First-principles data

Task: estimate the PBEsol result for TiIr5 in Cmmm (remark: without LO-TO splitting).
Answer: highest optical phonon frequency at Γ 267 cm-1

Q: What does OFR2 give for CsKNaUCl6 in F-43m?
A: The net spin moment is 0.30 μB/atom.

Q: What does HLE16 give for a (110) slab of HfO2 in Pca21 (d_slab = 10.9 Å)?
A: The calculated VBM–CBM gap is 4.16 eV.
Measurements on bulk HfO2 (monoclinic, P21/c) find a band gap of 5.7 eV.

Task: estimate the r²SCAN result for a Zr dopant on a Cu site (Zr_Cu) in chalcopyrite CuBSe2 (1 of 8 replaced).
Answer: lattice constant a 5.360 Å, length of lattice vector c 9.689 Å, average distance from the dopant site to its 4 nearest neighbors 2.548 Å and change in cell volume per atom 2.949 %

Task: estimate the HSE06 result for KPbP in P63mc.
Answer: calculated minimum direct band gap 0.992 eV

Task: estimate the HSE06 result for a (110) slab of MnFe2B in I-4 (d_slab = 11.8 Å).
Answer: net spin moment 2.29 μB/atom

Q: What does PBEsol give for a neutral Ti-on-Bi antisite defect (Ti_Bi) in Ti4CuBi2 in C2/c (supercell size: 28 atoms)?
A: The mean density of states in a window of roughly ±0.4 eV centred on E_F is 1.271 states/eV per atom.

Q: What does DD-RSH-CAM give for a Ni dopant on a Cd site (Ni_Cd) in zinc blende CdTe in F-43m (1 of 16 replaced)?
A: The total spin magnetic moment of the cell is 2 μB and the maximum site-projected spin moment is 1.774 μB.

Task: estimate the LDA result for DyAu2Al2 in P4/nmm.
Answer: net spin moment 0.93 μB/atom

Task: estimate the r²SCAN result for SrAu2Ge2 in P4/nmm.
Answer: ΔH_f -0.51 eV atom⁻¹

Task: estimate the r²SCAN result for a (101) slab of YbPb in P4/mmm (d_slab = 11.0 Å).
Answer: work function Φ 3.71 eV

Q: What does PBEsol give for Ta2RuSi2 in C2/m?
A: The minimum optical phonon frequency ω_min at the Γ point (imaginary modes negative) is 100.5 cm-1.

Q: What does PBEsol give for a thin (010)-oriented layer of SrAu2AgGe (thickness ≈ 9 Å, indexed as {100} in the underlying tetragonal cell, Si substituted for the outermost Ge)?
A: The mean density of states in a window of roughly ±0.2 eV centred on E_F is 0.421 states/eV per atom.

Task: estimate the BEEF-vdW result for a neutral Cu-site vacancy (V_Cu) (14-fold site) in Pd5Cu5B2 in F-43m (24-atom host supercell, chemical potentials taken from the elemental phases) (remark: doubtful: it includes the strain energy of another functional's geometry).
Answer: E_form 0.94 eV

Task: estimate the HSE12 result for the (10-11) surface of Co2Al3 in R-3m (7.1 Å film).
Answer: calculated VBM–CBM gap 0.00 eV

Q: What does r²SCAN give for a neutral Ni vacancy (site 2 of 3) in PtNi6AgAl8 in Cmmm (32-atom cell, from the pure elements)?
A: The E_form is 1.09 eV.

Task: estimate the SCAN+rVV10 result for VMn2Se3 in Pm (remark: doubtful: the cell isn't fully relaxed).
Answer: maximum site-projected spin moment 4.062 μB

Task: estimate the HSE06 result for a neutral C interstitial (C_i) in LaScNi10 in Pmmm (supercell size: 24 atoms) (remark: doubtful: the cells may be in different spin or electronic states, so their differences needn't come from the stated change).
Answer: mean density of states in a window of roughly ±0.4 eV centred on E_F 0.311 states/eV per atom, spin polarization near the Fermi level -7.78 %, total spin magnetic moment of the cell 8.305 μB and maximum site-projected spin moment 0.817 μB

Q: What does r²SCAN give for a neutral Zr-site vacancy (V_Zr) in ZrNi5Al4 in P4/mmm (supercell size: 40 atoms)?
A: The mean density of states in a window of roughly ±0.4 eV centred on E_F is 0.510 states/eV per atom.

Task: estimate the vdW-DF3-opt1 result for an isolated sheet of ordered Hf0.8Ti0.2S0.2Se1.8 in Cm (2L).
Answer: ionization energy 5.64 eV

Q: What does r²SCAN give for ordered NpAs0.75P0.25 in Im-3m?
A: The net spin moment is 1.99 μB/atom.

Q: What does PBEsol give for a Gd dopant on an Y site (Gd_Y) in YIrZn in P31m (1 of 9 replaced)?
A: The ΔE_sub is 0.02 eV.

Task: estimate the HSE06 result for a (001) slab of wolframite InNbO4 (d_slab = 7.7 Å).
Answer: ionization energy 7.62 eV

Task: estimate the PBEsol result for TiV in P4/nmm.
Answer: B_0 143 GPa